m-HfO$_2$, substitutional titanium impurity at the hafnium site paired with a substitutional fluorine impurity at the oxygen site, in its lowest form at each charge / HSE06 hybrid DFT (remark: not checked against measurements) / relaxation volume (charge -1, Fermi level at the valence band top) 2.7 Å³ / relaxation volume (charge -1, Fermi level at the conduction band bottom) 2.6 Å³
amorphous Ta$_2$O$_5$ film surface with an areal OH density of 4.7/nm², bis(cyclopentadienyl)dimethylhafnium adsorbed, 1.27 nm² cell, gas at 10 Pa / transition-state theory on r²SCAN+rVV10 (remark: not checked against measurements; one patch of a glass that a learned potential made; the slab has a lower form) / log10 of the equilibrium fractional coverage by the intact molecule, ignoring reactions (250 °C) -2.5
the gas-phase dissociative ionization e⁻ + W(N2) → W⁺ + N2 + 2 e⁻ / r²SCAN-D4//ωB97X-D3(BJ) (remark: not checked against measurements; a ground state's spin is unsure) / thermochemical threshold energy at 0 K 8.46 eV
bare rutile TiO2(110), reaction Ti(CF3COO)* + CF3COOH(g) → Ti(CF3COO)2* + H* (on O) at a top Ti atom (originally bonded to 5 O), 1.15 nm² cell / RPBE//r²SCAN+rVV10 (remark: not checked against measurements; a state may be metastable; sensitive to the slab's thickness) / reaction energy of the ligand's uptake 0.44 eV